When UH₄C₈O₆ (space group P1̄) is calculated with r²SCAN+rVV10, the nearest-neighbour bond length d(H–C) is 1.08 angstrom, the nearest-neighbour bond length d(C–O) is 1.26 angstrom, the shortest C–C distance is 1.38 angstrom and the nearest-neighbour bond length d(U–O) is 1.78 angstrom.
We ran r²SCAN+rVV10 on Ga₂RaSe₆Si (space group P1) and found that its nearest-neighbour bond length d(Si–Se) is 2.27 angstrom, its nearest-neighbour bond length d(Ga–Se) is 2.37 angstrom and its nearest-neighbour bond length d(Ra–Se) is 3.59 angstrom.
When C₁₄H₁₄Au₂Cl₂FeO₂ (space group P1̄) is calculated with r²SCAN+rVV10, the nearest-neighbour bond length d(H–C) is 1.08 angstrom, the nearest-neighbour bond length d(C–O) is 1.30 angstrom, the shortest C–C distance is 1.41 angstrom, the nearest-neighbour bond length d(Au–C) is 1.96 angstrom, the nearest-neighbour bond length d(Fe–C) is 2.01 angstrom and the nearest-neighbour bond length d(Au–Cl) is 2.30 angstrom.
We ran r²SCAN on CaLaF₅ (calcium lanthanum fluoride) (space group C2/c) and found that its nearest-neighbour bond length d(Ca–F) is 2.35 angstrom and its nearest-neighbour bond length d(La–F) is 2.36 angstrom.
We ran r²SCAN+rVV10 on Cs₂PtI₄ (cesium platinum iodide) (space group I4/mmm) and found that its nearest-neighbour bond length d(Pt–I) is 2.63 angstrom and its nearest-neighbour bond length d(Cs–I) is 3.87 angstrom.
We ran r²SCAN+rVV10 on HIRb₂ (space group R3̄m) and found that its nearest-neighbour bond length d(Rb–H) is 3.13 angstrom and its nearest-neighbour bond length d(Rb–I) is 3.58 angstrom.
We ran r²SCAN on the Sr-Pt-Sn compound Sr₃Pt₇Sn₂ (space group R3̄m) and found that its nearest-neighbour bond length d(Pt–Sn) is 2.67 angstrom, its shortest Pt–Pt distance is 2.76 angstrom, its nearest-neighbour bond length d(Sr–Pt) is 3.26 angstrom and its nearest-neighbour bond length d(Sr–Sn) is 3.31 angstrom.
We ran r²SCAN on FeCo5Ga4 (space group P4/mmm) and found that its nearest-neighbour bond length d(Fe–Co) is 2.45 angstrom and its nearest-neighbour bond length d(Co–Ga) is 2.47 angstrom.